First-principles data

NiSi2(111)/1L TiS3 | r2SCAN+rVV10 with HSE06 band edges (remark: the sheet didn't stay whole; this method failed a lab check: a barrier's change between two contacts, against spectra) | barrier height ΦBn: 0.303 eV | barrier height ΦBp: 0.813 eV
VN(100)/1L WSi2N4 | r2SCAN+rVV10 with HSE06 band edges (remark: this method failed a lab check: a barrier's change between two contacts, against spectra) | barrier height ΦBn: 0.685 eV | barrier height ΦBp: 2.009 eV
Cmcm CaTi2O4(001) on P213 RuSi(100) | r2SCAN+rVV10 with HSE06 band edges (remark: this method failed a lab check: a barrier's change between two metals on one substrate) | barrier height ΦBn: 0.44 eV | barrier height ΦBp: 0.25 eV
tetragonal IrO2(100)/orthorhombic Ag2GeO3(011) interface | r2SCAN+rVV10 with HSE06 band edges (remark: this method failed a lab check: a barrier's change between two metals on one substrate) | barrier height ΦBn: 0.13 eV | barrier height ΦBp: 1.11 eV
diamond(001) with a TiB overlayer | r2SCAN with HSE06 band edges (remark: this method failed its lab check) | barrier height ΦBn: 3.71 eV | barrier height ΦBp: 1.59 eV
cubic Ir2P(100)/tetragonal BaSrTi2O6(110) [perovskite (100)] interface | r2SCAN+rVV10 with HSE06 band edges (remark: this method failed a lab check: a barrier's change between two metals on one substrate) | barrier height ΦBn: 0.95 eV | barrier height ΦBp: 2.35 eV
hexagonal TiB2(10-11)/tetragonal InPS4(100) interface | r2SCAN+rVV10 with HSE06 band edges (remark: this method failed a lab check: a barrier's change between two metals on one substrate) | barrier height ΦBn: 1.66 eV | barrier height ΦBp: 1.80 eV
GaN(10-10) with a Pt overlayer | r2SCAN with HSE06 band edges (remark: this method failed its lab check) | barrier height ΦBn: 1.57 eV | barrier height ΦBp: 1.59 eV; vs experiment: Pt on GaN: Schottky barrier for electrons 1.08 eV (film, n-type, I-V), Schottky barrier for holes 1.4 eV (chemically cleaned, air-exposed surface, SXPS)